Calculated properties

We ran r2SCAN+rVV10 on the reaction Zr-O + HCl → Zr-Cl + H-O of one molecule with one Zr-O bond in Zr₂Al₂O₇ (amorphous) (at one 2.32 Å bond picked as typical, with the attacked Zr bonded to 8 O, and the leaving O to 2 Al and 2 Zr at angles of 95°, 97° and 107° to the bond, before the molecule comes) (remark: a learned potential made the glass) and found that its Bader charge on the attacked Zr atom is 2.69 e and its Bader charge on the leaving O atom is -1.51 e.